Simulation summary

When interstitial H near the interface of SiO2 on Si(001) (model 3) (1.3 Å into the amorphous SiO2 from interface 1, bonded to 1 Si at charge +1, bonded to 1 Si at charge -1) is calculated with hybrid DFT (HSE06) (remark: one site in one model; its rebonding leaves an atom further out short of a bond), the total spin magnetisation in charge state -1 is 0.00 μB, the nearest-neighbor distance of the H atom, to Si, charge state -1 is 1.488 Å and the IAO charge of the H atom, charge state -1 is -0.18 e.
When a Si vacancy near the interface of SiO2 on the polar faces of 4H-SiC (model 4) (6.4 Å into the 4H-SiC from interface 2, the C face, (000-1), of 4H-SiC against SiO2, at a site bonded to 4 C) is calculated with hybrid DFT (HSE06) (remark: one site in one model), the total spin magnetisation in charge state -3 is 1 μB, the shortest C-C distance across the vacancy in charge state -3 is 3.30 Å and the peak single-atom spin from Hirshfeld population analysis, on C, in the -3 charge state is 0.55 μB.
When V_O with 2 added H near the m-HfO₂(001)/a-SiO₂ interface (at a depth of 0.7 Å in monoclinic HfO₂ from interface 1) is calculated with hybrid DFT (HSE06) (remark: one site in one model), the total spin magnetisation in charge state -2 is 0.00 μB.
We ran hybrid DFT (HSE06) on interstitial O near the interface of amorphous HfO2 on amorphous In2O3 (1.4 Å into the amorphous In2O3 from interface 1, bonded to 2 In + 1 O at charge +2, bonded to 4 In at charge -2) (remark: one site in one model) and found that its total spin magnetisation in charge state -1 is 1 μB, its nearest-neighbor distance of the O atom, to In, charge state -1 is 2.099 Å, its IAO charge of the O atom, charge state -1 is -0.82 e and its peak single-atom spin from Hirshfeld population analysis, on O, in the -1 charge state is 0.74 μB.
When interstitial Si near the interface of Si4O5N2 on Si(001) (1.2 Å into the Si from interface 1, bonded to 1 N + 1 O + 1 Si at charge +2, bonded to 1 N + 3 Si at charge 0) is calculated with hybrid DFT (HSE06) (remark: one site in one model), the total spin magnetisation in charge state +1 is 1 μB, the nearest-neighbor distance of the Si atom, to N, charge state +1 is 1.745 Å, the IAO charge of the Si atom, charge state +1 is 0.38 e and the peak single-atom spin from Hirshfeld population analysis, on Si, in the +1 charge state is 0.24 μB.
We ran hybrid DFT (HSE06) on an O vacancy near the interface of amorphous SiO2 on β-Ga2O3(-201) (2.9 Å into the β-Ga2O3 from interface 1, at a site bonded to 4 Ga) (remark: one site in one model) and found that its total spin magnetisation in charge state -1 is 1 μB, its shortest Ga-Ga distance across the vacancy in charge state -1 is 2.53 Å and its peak single-atom spin from Hirshfeld population analysis, on Ga, in the -1 charge state is 0.45 μB.
We ran hybrid DFT (HSE06) on V_Al near the interface of coherently strained Al₀.₂₅Ga₀.₇₅N on GaN(0001) (in Al₀.₂₅Ga₀.₇₅N, 1.0 Å from interface 2 (GaN (0001̄), N face, against Al₀.₂₅Ga₀.₇₅N), 4 N neighbours) (remark: one site in one model; the defect moves or rebonds away from this site) and found that its total spin magnetisation in charge state +2 is 1 μB, its shortest N-N distance across the vacancy in charge state +2 is 1.42 Å and its peak single-atom spin from Hirshfeld population analysis, on N, in the +2 charge state is 0.42 μB.
When interstitial O near the a-Al₂O₃/a-SiO₂ interface (distance to interface 1 = 2.7 Å, in a-Al₂O₃, local coordination 1 Al + 1 Si at q = 0, 3 Al at q = -2) is calculated with hybrid DFT (HSE06) (remark: one site in one model; the defect moves or rebonds away from this site), the total spin magnetisation in charge state 0 is 0.00 μB, the nearest-neighbor distance of the O atom, to Si, charge state 0 is 1.632 Å and the IAO charge of the O atom, charge state 0 is -0.91 e.
We ran hybrid DFT (HSE06) on V_Si near the SiO₂/Si₀.₅Ge₀.₅(001) interface (Si₀.₅Ge₀.₅ pseudomorphic to Si) (Si₀.₅Ge₀.₅ side of interface 1, d = 7.9 Å, NN = 2 Ge + 2 Si) (remark: one site in one model) and found that its total spin magnetisation in charge state 0 is 0.00 μB and its min. Si-Ge distance across vacancy (charge state 0) is 2.70 Å.
When one N atom on free-standing monolayer 1H-MoS₂ lacking two S atoms, one from each face and as near each other as possible (landing-site geometry) is calculated with HSE06-D3(BJ) on r2SCAN+rVV10 geometries, the net spin moment is 1 μB, the largest counter-aligned local moment, magnitude within its PAW sphere is 0.13 μB, the max. local moment magnitude (PAW sphere) is 0.54 μB and the computed Γ-point energy gap Eg in a supercell with 79 sheet atoms is 0.97 eV.
We ran hybrid DFT (HSE06) on a Si vacancy near the interface of SiO2 on relaxed Si0.25Ge0.75(001) (2.4 Å into the Si0.25Ge0.75 from interface 1, at a site bonded to 2 Ge + 2 Si) (remark: one site in one model; the defect moves or rebonds away from this site; its rebonding leaves an atom further out short of a bond) and found that its total spin magnetisation in charge state -3 is 1 μB, its min. Si-Ge distance across vacancy (charge state -3) is 2.41 Å and its peak single-atom spin from Hirshfeld population analysis, on Si, in the -3 charge state is 0.31 μB.
When free-standing monolayer h-BN with a triangular 16-atom hole (ten B and six N) whose 12 rim atoms are replaced by O (112-atom sheet supercell) is calculated with r2SCAN+rVV10, the net spin moment is 0.00 μB, the radius of the widest straight channel through the sheet (to the nuclei) is 3.88 Å, the out-of-plane buckling is 0.17 Å and the largest displacement of an atom as the defect relaxes is 0.14 Å.